DFT results

When monoclinic C8H8Br4 in No. 14 is calculated with r2SCAN+D3(BJ), the hole effective mass (harmonic mean over directions) is 1.493 mₑ.
When C4H9N in P21/c (+2.25% shear strain between [100] and [010]) is calculated with rVV10 (remark: doubtful: the cell may not be fully relaxed), the hole effective mass (harmonic mean over directions) is 3.054 mₑ.
We ran r2SCAN+D4 on monoclinic C4Br2F6Te in No. 15 (constrained to the C4Cl2F6Te lattice) and found that its hole effective mass (harmonic mean over directions) is 2.003 mₑ.
We ran PBEsol+D3(BJ)+SOC on tetragonal SiS2 in No. 140 and found that its hole effective mass (harmonic mean over directions) is 2.136 mₑ.
We ran WC on a 2D form of SnMgSSe and found that its hole effective mass (harmonic mean over directions) is 1.508 mₑ.
We ran SOGGA on monoclinic Sr2HfPtO6 in No. 12 (10 GPa) (remark: doubtful) and found that its hole effective mass (harmonic mean over directions) is 2.869 mₑ.
When triclinic C20H14N2 in No. 2 is calculated with DFT (LDA) (remark: doubtful), the hole effective mass (harmonic mean over directions) is 3.210 mₑ.
When monoclinic Pb6STe5 in No. 12 (+2% isotropic strain within the (010) plane) is calculated with DFT-PBEsol, the hole effective mass (harmonic mean over directions) is 0.137 mₑ, the E_strained − E_unstrained is 6.512 meV/atom and the average in-plane stress (tensile positive) is 1.647 GPa.
We ran TASK on fcc Ar in No. 225 (2 GPa) and found that its hole effective mass (harmonic mean over directions) is 2.387 mₑ.
We ran DFT-PBEsol on orthorhombic CN in No. 58 (8 GPa) and found that its hole effective mass (harmonic mean over directions) is 0.670 mₑ.
When monoclinic Mn2GeBr6 in No. 12 is calculated with DFT-r2SCAN, the hole effective mass (harmonic mean over directions) is 1.140 mₑ and the largest on-site spin moment is 4.509 μB.
We ran r2SCAN+D3(BJ) on MoW3S8 in Imm2 (-1.5% uniaxial strain along [100], other dimensions held) and found that its hole effective mass (harmonic mean over directions) is 0.691 mₑ, its E_strained − E_unstrained is 3.442 meV/atom and its uniaxial tensile stress (negative in compression) is -4.008 GPa.
We ran AK13 on Mg3Al2S6 in R3 and found that its hole effective mass (harmonic mean over directions) is 3.617 mₑ.
When rhombohedral Pb2ScBiO6 in No. 148 (+1.5% [0001] uniaxial strain, lateral dimensions fixed) is calculated with mBJ, the hole effective mass (harmonic mean over directions) is 1.429 mₑ.
We ran MS-B86bl on Sb2O3 in P63mc and found that its hole effective mass (harmonic mean over directions) is 0.923 mₑ.
When triclinic PdO2F2 in No. 2 (+2.4% isotropic strain within the (100) plane) is calculated with rev-vdW-DF2 (remark: doubtful), the hole effective mass (harmonic mean over directions) is 3.147 mₑ.
We ran GLLB-SC on Rb2TeBr2Cl2I2 in C2/m and found that its hole effective mass (harmonic mean over directions) is 1.406 mₑ.
We ran rVV10 on triclinic C3H5N9 in No. 2 (+3% isotropic strain within the (001) plane) (remark: doubtful) and found that its hole effective mass (harmonic mean over directions) is 5.529 mₑ.
When ScY6GaN8 in P3m1 (on the lattice of ScIn6GaN8) is calculated with DFT (LDA), the hole effective mass (harmonic mean over directions) is 2.427 mₑ.
When rhombohedral Ba2TlNbO6 in No. 148 is calculated with mTASK (remark: doubtful), the hole effective mass (harmonic mean over directions) is 0.647 mₑ.
When trigonal Mg2PbCl6 in No. 162 (+1.5% isotropic strain within the (0001) plane) is calculated with TM (remark: doubtful), the hole effective mass (harmonic mean over directions) is 1.285 mₑ.
We ran LMBJ on monoclinic benzene (C6H6) (remark: doubtful) and found that its hole effective mass (harmonic mean over directions) is 3.158 mₑ.
When rhombohedral RbBrF2 in No. 166 is calculated with SCAN, the hole effective mass (harmonic mean over directions) is 2.717 mₑ.
We ran rev-vdW-DF2 on orthorhombic B3N2P in No. 42 (remark: doubtful: the gap is so narrow that the bands may be inverted) and found that its hole effective mass (harmonic mean over directions) is 0.459 mₑ.